Calculated properties

GGA-PBEsol gives the rutile phase of TiO2 (film with +0.5% biaxial strain in the (111) plane, C2 symmetry, ideal rutile frame with a ≤ b) (remark: the same calculation in PBEsol on the r2SCAN+rVV10 structure missed its lab check; its symmetry isn't settled) an optical permittivity along a of 7.18, an optical permittivity along b of 7.18 and an optical permittivity along c of 8.76.